First-principles data

HfO2, recoiling O atom, monoclinic baddeleyite structure, axes a < b < c, β = 99°, bonded to 4 Hf, 192-atom cell at 0 K, kicked along [-0.2 -0.29 -1], 33° from pointing at a bonded neighbour, on a line that passes 0.9 Å from the O atom 2.5 Å ahead, one trajectory after a recoil of 42.8 eV by r²SCAN molecular dynamics -> recoil atom kinetic energy after 2.48 fs 40.19 eV, recoil atom kinetic energy after 3.98 fs 34.90 eV, recoil atom kinetic energy after 5.54 fs 26.64 eV, recoil atom kinetic energy after 8.54 fs 22.30 eV, recoil atom kinetic energy after 12.63 fs 16.95 eV, recoil atom kinetic energy after 18.89 fs 12.20 eV
cubic InP (space group F-43m, no. 216), indium recoil atom, single 17.2 eV recoil along [-1 -0.72 0.65] in a 144-atom cell at 0 K, 4-fold P coordination, launched 11° from the vector to a bonded neighbour, initial line of flight passing 0.5 Å from the P atom 2.5 Å ahead by r²SCAN molecular dynamics -> recoil atom kinetic energy after 73.48 fs 2.29 eV, recoil atom kinetic energy after 110.25 fs 1.04 eV, recoil atom kinetic energy after 166.73 fs 0.36 eV, recoil atom kinetic energy after 251.06 fs 0.13 eV, recoil atom kinetic energy after 370.88 fs 0.92 eV, recoil atom kinetic energy after 557.96 fs 1.76 eV